First-principles data

According to r²SCAN, HfIr3 (Pm-3m) has an optical dielectric constant (real part, 633 nm) of 3.4 and an ε2 at 633 nm of 22.
According to r²SCAN, CeMn2Si2 (I4/mmm) has an optical dielectric constant (real part, 633 nm) of 11 and an ε2 at 633 nm of 21.
According to r²SCAN, Ta2NbBe9 (R-3m) has an optical dielectric constant (real part, 633 nm) of -0.23 and an ε2 at 633 nm of 20.
At the r²SCAN level, Ca2ScPd9 (P4/mmm) shows an optical dielectric constant (real part, 633 nm) of 4.3 and an ε2 at 633 nm of 22.
At the r²SCAN level, Ca6MgAg5 (P2/m) shows an optical dielectric constant (real part, 633 nm) of -8.0 and an ε2 at 633 nm of 7.4.
According to r²SCAN, PrCuSn (P63/mmc, No. 194) has an optical dielectric constant (real part, 633 nm) of -0.52 and an ε2 at 633 nm of 11.
At the r²SCAN level, C14 Laves phase Na2Ba (P63/mmc, No. 194) shows an optical dielectric constant (real part, 633 nm) of -8.8 and an ε2 at 633 nm of 4.4.
According to r2SCAN+rVV10, CsCuZrTeS2 (Cmcm, No. 63) has an optical dielectric constant (real part, 633 nm) of 7.6 and an ε2 at 633 nm of 8.5.
At the r²SCAN level, ZrTaRu2 (Fm-3m, No. 225) shows an optical dielectric constant (real part, 633 nm) of 13 and an ε2 at 633 nm of 18.
At the r²SCAN level, Ti2RhPd (P4/mmm, No. 123) shows an optical dielectric constant (real part, 633 nm) of -3.7 and an ε2 at 633 nm of 18.
At the r²SCAN level, HfTiSb (P4/nmm) shows an optical dielectric constant (real part, 633 nm) of 2.0 and an ε2 at 633 nm of 21.
According to r²SCAN, YTiAs2 (R-3m) has an optical dielectric constant (real part, 633 nm) of 9.3 and an ε2 at 633 nm of 12.
At the r²SCAN level, Pd2AuBi (Fm-3m, No. 225) shows an optical dielectric constant (real part, 633 nm) of 1.3 and an ε2 at 633 nm of 21.
At the r²SCAN level, MgPd8Sn2 (Immm, No. 71) shows an optical dielectric constant (real part, 633 nm) of -7.1 and an ε2 at 633 nm of 20.
At the r²SCAN level, Sc8P3Se4S (R-3m, No. 166) shows an optical dielectric constant (real part, 633 nm) of 2.5 and an ε2 at 633 nm of 4.6.
According to r²SCAN, Y4PdPSe2 (P2/m, No. 10) has an optical dielectric constant (real part, 633 nm) of 3.7 and an ε2 at 633 nm of 3.5.
According to r²SCAN, Cu3Au2Ge (Cmmm, No. 65) has an optical dielectric constant (real part, 633 nm) of -12 and an ε2 at 633 nm of 15.
According to r²SCAN, EuMnNH2 (P4/mmm, No. 123) has an optical dielectric constant (real part, 633 nm) of 4.7 and an ε2 at 633 nm of 7.7.
At the r²SCAN level, FeNiPt6 (P4/mmm) shows an optical dielectric constant (real part, 633 nm) of -13 and an ε2 at 633 nm of 31.
At the r²SCAN level, La2Cu3Au (Fmmm) shows an optical dielectric constant (real part, 633 nm) of -11 and an ε2 at 633 nm of 6.7.
At the r²SCAN level, Ba2Pd5Ge4 (Cmce, No. 64) shows an optical dielectric constant (real part, 633 nm) of -0.78 and an ε2 at 633 nm of 13.
According to r²SCAN, HfPdAl (P-62m, No. 189) has an optical dielectric constant (real part, 633 nm) of 6.2 and an ε2 at 633 nm of 27.
According to r²SCAN, YNiCu2Ga4 (R-3m, No. 166) has an optical dielectric constant (real part, 633 nm) of 3.4 and an ε2 at 633 nm of 17.
At the r²SCAN level, Lu2Ta2O7 (Fd-3m, No. 227) shows an optical dielectric constant (real part, 633 nm) of 0.77 and an ε2 at 633 nm of 3.3.
At the r²SCAN level, La2Ru3Si (R-3m, No. 166) shows an optical dielectric constant (real part, 633 nm) of -6.0 and an ε2 at 633 nm of 24.
According to r²SCAN, LaRh2SnP (P4/nmm) has an optical dielectric constant (real part, 633 nm) of 2.3 and an ε2 at 633 nm of 16.
At the r²SCAN level, Sc4C2BiS (P-6m2, No. 187) shows an optical dielectric constant (real part, 633 nm) of 7.6 and an ε2 at 633 nm of 12.
According to r²SCAN, Sc2Mn3Si (P63/mmc, No. 194) has an optical dielectric constant (real part, 633 nm) of -0.38 and an ε2 at 633 nm of 19.
According to r²SCAN, Pd8Zn2Se (P4/mmm, No. 123) has an optical dielectric constant (real part, 633 nm) of -10 and an ε2 at 633 nm of 21.
According to r²SCAN, Ti2NbMo3 (Imma, No. 74) has an optical dielectric constant (real part, 633 nm) of -2.1 and an ε2 at 633 nm of 18.
At the r²SCAN level, Hf5Sn2 (Cmcm) shows an optical dielectric constant (real part, 633 nm) of 1.2 and an ε2 at 633 nm of 21.
According to r²SCAN, Sc2RhPdAl4 (Amm2, No. 38) has an optical dielectric constant (real part, 633 nm) of -3.0 and an ε2 at 633 nm of 16.